Computed values

Sn4Ge4SeSTe6 (Pm) (+2% biaxial strain in the (001) plane, other dimensions held) was studied in DFT-PBEsol, where its E_strained − E_unstrained equals 6.845 meV per atom and its average of the two in-plane principal stresses (tension taken as positive) equals 2.037 GPa.
Within r²SCAN+rVV10+SOC, CaIn2Sb (P4/mmm) (pressurized to 4.5 GPa) is found to have an electronic density of states near the Fermi level (within about 0.2 eV) of 0.399 states/eV per atom.
Mo2NbW (Fm-3m) was studied in MACE-MPA-0 (machine-learned potential) (remark: without LO-TO splitting), where its ω_max(Γ) equals 237 1/cm.
FePtTaTi (F-43m) was studied in DFT (r2SCAN), where its volume equals 15 Å³ per atom.
Ca2ZrO4 (I4/mmm) was studied in G0W0+BSE, where its index of refraction n at a wavelength of 589 nm accounting for electron-hole attraction equals 2.006.
CaRhCl6 (R-3) was studied in DFT (r2SCAN), where its length of lattice vector a equals 6.234 Å, its cell length c equals 17.00 Å, its volumetric mass density equals 3.097 g/cm^3, its mean nearest-neighbour (NN) spacing equals 2.380 Å, its shortest Rh nearest-neighbour distance equals 2.324 Å and its maximum distance from Rh to its first-shell neighbors equals 2.324 Å.
BiGaIn4P4 (R3m) was studied in DFT (r2SCAN), where its length of lattice vector a equals 4.211 Å, its cell length c equals 52.43 Å, its volumetric mass density equals 5.333 g/cm^3, its mean nearest-neighbour (NN) spacing equals 2.538 Å, its shortest P nearest-neighbour distance equals 2.372 Å and its maximum distance from P to its first-shell neighbors equals 2.575 Å.
LaSc3As4 (Cmmm) was studied in TM, where its computed E_gap equals 0.0 eV.
Within DFT-PBEsol, CuNb2TaW4 (R-3m) is found to have a ΔEf of 0.1 eV per atom.
In2Ga5 (R-3m) was studied in PET-OMAD-S (machine-learned potential), where its volume equals 21 Å³ per atom.
Within DFT (r2SCAN), CoPd (R-3m) is found to have a computed E_gap of 0.0 eV. Experimentally, Pd0.5Co0.5 (alloy) has a band gap of 0 eV (metallic, no gap).
Ga5HfIr (P4/mmm) was studied in hybrid DFT (HSE06), where its volume equals 17 Å³ per atom.